{"formula": "HgCdAsBr", "sg": "Pmma", "case": "2D form, 1 monolayer", "xc": "r2SCAN+rVV10+SOC", "remark": "doubtful: it includes the strain energy of another functional's geometry", "formation energy [eV atom⁻¹]": -0.42}
{"formula": "magnesium molybdenum oxide (Mg₂Mo₃O₈)", "sg": "P6₃mc", "xc": "optB88-vdW", "remark": "doubtful: it includes the strain energy of another functional's geometry", "formation energy [eV atom⁻¹]": -2.50}
{"formula": "lanthanum yttrium tin nitride (La₄Y₂Sn₃N₂)", "sg": "Imm2", "xc": "hybrid DFT (HSE06)", "remark": "doubtful: it includes the strain energy of another functional's geometry", "formation energy [eV atom⁻¹]": -1.13}
{"formula": "MoRu₆Al₅ intermetallic", "sg": "Immm", "xc": "r2SCAN+D3(BJ)", "formation energy [eV atom⁻¹]": -0.68}